crystal; system; theory; remark; result
CHNH* → CH* + NH* step on the ScSi(010) slab with Sc and Si in its terminating layer (bulk axis order c < a < b); -; optB88-vdW//rev-vdW-DF2; the same calculation in rev-vdW-DF2 missed its lab check; activation barrier from the adsorbed reactant 1.12 eV
CH3CH(CH3)OH(ad) → CH3CH(CH2)OH(ad) + H(ad) on Cp/Mo(110) (Cp precoverage 2.3 × 10¹⁴ cm⁻²); 1.75 nm² cell; r2SCAN+rVV10//rev-vdW-DF2; the same calculation in rev-vdW-DF2 missed its lab check on clean surfaces' barriers; activation barrier from the adsorbed reactant 0.77 eV
step Si2H6* → SiH3SiH2* + H* on hfac-precovered Rh(211) (1.7 hfac/nm²); 1.78 nm² cell, hfac: hexafluoroacetylacetonate; optB88-vdW//rev-vdW-DF2; "the same calculation in rev-vdW-DF2 missed its lab check on clean surfaces' barriers; an adsorbed state may be short-lived; only a state on top of the layer, and a chemisorbed one may have been missed; it may split as it lands; the layer has a lower arrangement that the search missed; the search may have missed a lower arrangement of the layer; the saddle is mainly another motion than the bond's breaking"; activation barrier from the adsorbed reactant 0.21 eV
ring-opening step cyclo[C(CH)CHCHCHCH]* -> CHCHCHCHCCH* on the Ir(100) surface; -; optB88-vdW//rev-vdW-DF2; the same calculation in rev-vdW-DF2 missed its lab check; activation barrier from the adsorbed reactant 0.82 eV
reaction Co(acac)3* → Co(CH3C(O)CC(CH3)O)(acac)2* + H* on Co/Si-terminated CoSi2(110); acac: acetylacetonate; rev-vdW-DF2; this method missed its lab check; "activation barrier from the adsorbed reactant 0.71 eV; energy of the transition state relative to the gas-phase reactant -1.24 eV"
reaction Ru(Cp)* → Ru* + (Cp)* on Al/Ru-terminated RuAl(110); -; r2SCAN+rVV10//rev-vdW-DF2; "the same calculation in rev-vdW-DF2 missed its lab check; a much lower path may exist; DFT didn't follow the whole path; the slab's lower magnetic state isn't used"; activation barrier from the adsorbed reactant 1.59 eV
NbBr5* dissociation into NbBr4* and Br* on Si-terminated NbSi2(10-12) with 16.9 preadsorbed Nb atoms per nm²; 1.53 nm² cell; r2SCAN+rVV10//rev-vdW-DF2; "the same calculation in rev-vdW-DF2 missed its lab check on clean surfaces' barriers; the surface itself rearranges; a bond is so stretched that an adsorbate may be little more than its pieces; the layer rearranges into a lower form than its reference; an adsorbed state may be short-lived; it may split as it lands; counts from the reactant's rearranged layer; the layer is metastable; only an estimate, as no saddle converged; the top lies below the separated reactants or products"; activation barrier from the adsorbed reactant -0.12 eV
the reaction WO2(C2H5)Cl* → WO2Cl* + C2H5* on W(110); -; r2SCAN+rVV10//rev-vdW-DF2; the same calculation in rev-vdW-DF2 missed its lab check; activation barrier from the adsorbed reactant 0.56 eV
Ru(dmbd)(CO)3* → Ru(CH3C(CH)C(CH2)CH3)(CO)3* + H* on Ru(0001) with 3.8 NH nm⁻² preadsorbed; 1.59 nm² cell, dmbd: 2,3-dimethylbutadiene; RPBE//rev-vdW-DF2; "a ligand is bound by another atom than usual; DFT didn't follow the whole path"; activation barrier from the adsorbed reactant 0.79 eV
loss of CH3CH(CH2)CH3 from adsorbed Zr(CH3CH(CH2)CH3)Br3, giving ZrBr3* + CH3CH(CH2)CH3* on Al-terminated D023-ZrAl3(110); -; RPBE//rev-vdW-DF2; -; activation barrier from the adsorbed reactant 0.37 eV
H elimination from adsorbed cyclo[C(CHCH2)CCHCHCH] to adsorbed cyclo[C(CHCH2)CCCHCH] plus adsorbed H on the Al-terminated NiAl(100) surface; -; optB88-vdW//rev-vdW-DF2; the same calculation in rev-vdW-DF2 missed its lab check; activation barrier from the adsorbed reactant 1.26 eV
H loss from SiH2I2* to give SiHI2* and H* on the Si-terminated (112) facet of tetragonal-phase MoSi2 already carrying 8.1 Cl adatoms per nm²; 1.24 nm² cell; RPBE//rev-vdW-DF2; "the surface itself rearranges; the layer has a lower arrangement that the search missed; the layer rearranges into a higher form than its reference, and a lower one may exist; may include a further rebuilding of the surface; the reactant is unbound in this method, so this means little"; activation barrier from the adsorbed reactant 3.04 eV
Cl loss from WO2Cl2* to give WO2Cl* and Cl* on the Si-terminated (112) facet of tetragonal-phase WSi2 already carrying 7.2 H adatoms per nm²; 1.24 nm² cell; RPBE//rev-vdW-DF2; "the layer rearranges into a higher form than its reference, and a lower one may exist; the saddle has no imaginary mode on a rigid slab"; activation barrier from the adsorbed reactant 0.50 eV
the reaction (CH3)3CNH* → CH3C(CH3)NH* + CH3* on Hf/N-terminated HfN(100); -; rev-vdW-DF2; this method missed its lab check; activation barrier from the adsorbed reactant 1.37 eV
the reaction TiCpCl3* → TiCpCl2* + Cl* on Al-terminated γ-TiAl(110) precovered with 5.8 C2H5 per nm²; 1.37 nm² cell; rev-vdW-DF2; "this method missed its lab check on clean surfaces' barriers; the surface itself rearranges; the layer rearranges into a higher form than its reference, and a lower one may exist; may include a further rebuilding of the surface; a lower path, on which other bonds change too, may exist"; "activation barrier from the adsorbed reactant 1.74 eV; energy of the transition state relative to the gas-phase reactant 1.16 eV"
the reaction cyclo[C(O)CH2CH2CCHCH2CH2CH]* → cyclo[C(O)CCH2CH2CHCCH2CH2]* + H* on Pt(111); -; rev-vdW-DF2; this method missed its lab check; activation barrier from the adsorbed reactant 0.51 eV
adsorbed CF3C(O)CHC(CF2)OH → adsorbed CF2C(O)CHC(CF3)O + adsorbed H on η2-CuAl(001) with Al/Cu termination, lattice axes labelled so that b < c < a; -; optB88-vdW//rev-vdW-DF2; "the same calculation in rev-vdW-DF2 missed its lab check; the surface itself rearranges"; activation barrier from the adsorbed reactant 0.73 eV
reaction Cu(cod)* → Cu(cyclo[CH2CH2CHCHCH2CHCHCH])* + H* on Al/Cu-terminated θ-CuAl2(101); cod: 1,5-cyclooctadiene; r2SCAN+rVV10//rev-vdW-DF2; the same calculation in rev-vdW-DF2 missed its lab check; activation barrier from the adsorbed reactant 0.88 eV
SiH2Cl2* → SiHCl2* + H* step on Ni/Si-terminated NiSi(111) carrying 0.6 preadsorbed 1,4-diisopropyl-1,4-diazabutadiene (iPr-dad) ligands per nm²; 1.54 nm² cell, iPr-dad: 1,4-diisopropyl-1,4-diazabutadiene; r2SCAN+rVV10//rev-vdW-DF2; the same calculation in rev-vdW-DF2 missed its lab check on clean surfaces' barriers; "activation barrier from the adsorbed reactant 0.32 eV; reverse activation barrier from the separately adsorbed products 1.92 eV; energy of the transition state relative to the gas-phase reactant -0.15 eV"
Al(CH3)2Cl* → Al(CH3)Cl* + CH3* on Cp-precovered (3.0 nm⁻²) Al/Sc-terminated Al3Sc(111); 2.03 nm² cell; rev-vdW-DF2; "this method missed its lab check on clean surfaces' barriers; the surface itself rearranges; may include a further rebuilding of the surface"; activation barrier from the adsorbed reactant 0.86 eV